DFT results

According to rVV10, SnGeSb4Se4Te4 in Cm, #8 has a mean bond length at the Ge site for 3-fold coordination of 2.846 Å and a mean bond length at the Sn site for 3-fold coordination of 2.995 Å.

According to DFT (PBEsol), Na8SnGeO6 in P1, #1 has a mean bond length at the Ge site for 3-fold coordination of 1.850 Å.

At the rev-vdW-DF2 level, Sn4Ge4SSe5Te2 in Pm, #6 shows a mean bond length at the Ge site for 3-fold coordination of 2.636 Å and a mean bond length at the Sn site for 3-fold coordination of 2.848 Å.

At the rev-vdW-DF2 level, SnGe7SSe5Te2 in Pm, #6 shows a mean bond length at the Ge site for 3-fold coordination of 2.650 Å and a mean bond length at the Sn site for 3-fold coordination of 2.800 Å.